First-principles data

| crystal | case | method | remark | activation energy offset from zirconium self-diffusion by vacancy hopping (migration energy difference minus vacancy binding energy) [eV] |
|---|---|---|---|---|
| Zr-site Mo in amorphous Ru50Zr50 | average over sites | RPBE on r²SCAN geometries | the same calculation in r2SCAN missed its lab check; a learned potential made the glass; only 1 site gave a value; sites were chosen for an easy hop of the host's atom | 0.43 |